DFT results

- CuTa₃O₈ in P2₁/c, No. 14, temperature: 300: DFT (r2SCAN) lattice thermal conductivity in its best direction at 300 K by the Boltzmann equation in r2SCAN 5.71 W/(m K), mean lattice thermal conductivity with one isotope of each element at 300 K by the Boltzmann equation in r2SCAN 4.70 W/(m K), share of the heat-carrying phonons' scattering that is by four-phonon collisions at 300 K by the Boltzmann equation in r2SCAN 9.6 %, free path beyond which half of the heat is carried at 300 K by the Boltzmann equation in r2SCAN 15.7 nm, lattice thermal conductivity along a at 300 K by the Boltzmann equation in r2SCAN 2.96 W/(m K), lattice thermal conductivity along b at 300 K by the Boltzmann equation in r2SCAN 5.42 W/(m K)